DFT results

[HSE06@PBE] GeS, sheet, +0.5% biaxial strain in its plane: ionization potential = 4.90 eV
[PBE] copper indium scandium oxide (Cu2InScO4) [P-31m], [0001] axis strained uniaxially by +3%: volume = 13.8 Å³ per atom